Calculated properties

gaseous Mo(MeCp)(CO)2(NO), name: dicarbonyl(methylcyclopentadienyl)(nitrosyl)molybdenum by PBE0-D3(BJ)//ωB97X-D3(BJ) (remark: not checked against measurements; the double hybrid and the other functionals disagree) => vertical ionization potential 7.74 eV, adiabatic ionisation energy 7.48 eV
HfO2 (monoclinic, (010) orientation) between TiN(001) electrode layers, O atom (bonded to 2 Hf at 1.99 to 2.01 Å and 1 Ti at 2.36 Å; 2.0 Å from the defect's centre; 2.3 Å into the monoclinic HfO2(010) from the electrode's outer plane) at an O vacancy (4.2 Å into the monoclinic HfO2(010) from the electrode's outer plane) in a stack by r2SCAN ΔSCF (remark: atoms' shifts narrowly missed their lab check; one small model of the interface; the stack has a lower, rebuilt form; atoms move off their sites; the shift's zero is unsure by a few tenths of an eV) => O 1s core-level binding-energy shift ΔEB from the mean peak position 3 to 5.5 Å from the metal in monoclinic HfO2(010) with the defect absent -0.29 eV
BP [F-43m, cubic], undissociated 60° dislocation, Burgers vector 1/2⟨110⟩, line along ⟨110⟩, glide plane (111), core structure: glide set, with a 5/7 ring and a single period, dipole array with cores 16 Å apart by DFT-r2SCAN (remark: not checked against measurements) => prelogarithmic factor Kb²/4π 0.971 eV/Å, volume change per unit dislocation length, B/P core average 2.1 Å³/Å
vacuum-separated ZrO2 (101) slab containing 16 cation planes and constructed from the non-centrosymmetric orthorhombic structure (space group Pca2_1), polar axis along c, clean surfaces, labeled by the as-cut polarization by r2SCAN on r2SCAN+rVV10 geometries (remark: not checked against measurements) => E(parent bulk) − E(monoclinic P21/c bulk) 50.0 meV per cation
the transition state in the aqueous oxidation of the Si-H bond of SiH(GeH3)2-H (a cluster model of SiGe) by peracetic acid, 3 further explicit waters, etchant at 1 mol/L, one-step oxidation; at this point: Si-O forms, H-O forms, Si-H breaks, O-O breaks and 2 H transfers by B3LYP-D4/C-PCM => Si–H distance to the leaving group 1.592 Å, magnitude of the imaginary wavenumber 786 cm-1, internuclear distance of the nascent Si–O bond 2.890 Å, angle θ between the incipient bond and the bond to the leaving group (LG) 11 degrees
SiCl3 adsorbate on the silicon-terminated (112) face of tetragonal-phase MoSi2 by rev-vdW-DF2 (remark: some starts fell apart, so it may be short-lived) => shortest adsorbate-surface Si-Si bond length 2.34 Å, longest intra-adsorbate Cl-Si bond length 2.07 Å
bare Si(100) in the p(2×2) buckled-dimer reconstruction, Cl atom (bonded to Si, and to Si of the surface) of intact adsorbed SiMe3Cl, adsorption density 0.85 nm⁻² by HSE06 ΔSCF on r2SCAN+rVV10 geometries (remark: not checked against measurements; at best metastable, as a reacted form is lower) => ΔEB(Cl 2p3/2) vs. Si-bound Cl in SiMe3Cl(g) 0.17 eV
supported Cu_4 cluster on bare TaC(100), before reaction with the surface by r2SCAN+rVV10 (remark: this method missed its lab check) => energy of the heaped or upright form less the flat-lying form 0.68 eV
gaseous WO2Me2⁻, doublet, anion of: dimethyldioxotungsten by ωB97X-D3(BJ) => W–O interatomic distance (central atom to ligand) 1.748 Å, W–C interatomic distance (central atom to ligand) 2.180 Å, C–W–C angle 87 degrees, ∠C–W–O 111 degrees, O–W–O angle 121 degrees
amorphous oxide of Ga and Zn in the atomic ratio 5:1, Ga atom (bonded to 5 O; 3.20 Å from the defect) at interstitial H (charge -1; as H on metal; nearest metals Zn at 1.7 Å, Ga at 1.7 Å, Zn at 3.1 Å, Ga at 3.2 Å and Zn at 3.2 Å) by LAK on r2SCAN geometries (remark: such values missed their lab check; a learned potential made the glass; usually not the lowest form at this charge; includes a lasting rearrangement of the glass) => ⁷¹Ga quadrupolar coupling constant C_Q 13.8 MHz
CH3CH(CH3)NC(CH3)NC(CH3)CH3 adsorbed on Ni-terminated δ-Ni2Si(100) (axes b < a < c) by rev-vdW-DF2 (remark: this method missed its lab check) => ΔE_ads (negative for stable adsorption) -2.45 eV, formation energy w.r.t. CH4(g) + NH3(g) + H2(g) 5.44 eV
cyclo[CH2CH2CH2CH2CH2CH] adsorbed on Ru(10-11) by rev-vdW-DF2 (remark: this method missed its lab check) => reaction energy of formation from gaseous CH4 and gaseous H2 3.42 eV